{"compound": "Hf2CuIn", "space_group": "I4/mmm", "system": "(100) surface, 6.6 Å film", "method": "DFT (PBEsol)", "calculated band-gap energy [eV]": 0.0}
{"compound": "CaIrP(110) slab", "space_group": "I4_1md, No. 109", "system": "film thickness 11.7 Å", "method": "r2SCAN+SOC", "remark": "doubtful: it includes the strain energy of another functional's geometry", "γ_surf [J m⁻²]": 1.1}
{"compound": "AuNi3Sn3(010) slab", "space_group": "Cm, No. 8", "system": "film thickness 6.0 Å", "method": "DFT (PBEsol)", "work function [eV]": 4.6}
{"compound": "Ag2ZnIn", "space_group": "I4/mmm", "system": "(100) surface, 8.3 Å film", "method": "r2SCAN+SOC", "N(E) within ~0.2 eV of EF [states/eV per atom]": 0.351}
{"compound": "HgZn2S2Se", "space_group": "R3m, No. 160", "system": "P_S defect (next to 4 Zn), site fraction 1/8", "method": "HSE06 hybrid DFT", "calculated occupied-unoccupied gap [eV]": 0.000}
{"compound": "Cs2PdH2", "space_group": "I4/mmm", "system": "neutral H vacancy, 25-atom cell", "method": "DFT (PBEsol)", "net spin magnetic moment per cell [μB]": 1, "largest on-site spin moment [μB]": 0.048}
{"compound": "TaW5Au2", "space_group": "P-4m2, No. 115", "method": "HSE12", "remark": "doubtful: it includes the strain energy of another functional's geometry", "E_mix (ref. W3Au and Ta3Au, both Pm-3n) [meV per atom]": 6.235}
{"compound": "Ni2AuZn", "space_group": "Pmmn", "system": "(100) surface, 10.6 Å film", "method": "DFT (PBEsol)", "N(E) within ~0.2 eV of EF [states/eV per atom]": 1.060}
{"compound": "WSTe", "space_group": "Pm, No. 6", "system": "two-dimensional crystal, 1L", "method": "optB88-vdW", "average electron effective mass [m_e]": 0.37}
{"compound": "clinopyroxene manganese metagermanate(001) slab", "system": "film thickness 7.7 Å", "method": "HSE06 hybrid DFT", "remark": "not the ground state", "calculated band-gap energy [eV]": 2.1}
{"compound": "Pd2B", "space_group": "Pnnm, No. 58", "system": "N_B defect, site fraction 1/8", "method": "HSE06 hybrid DFT", "substitutional energy [eV]": 2.8}
{"compound": "LiMgH3", "space_group": "R-3, No. 148", "system": "Zn_Li defect, site fraction 1/8", "method": "DFT (PBEsol)", "substitutional energy [eV]": 2.8}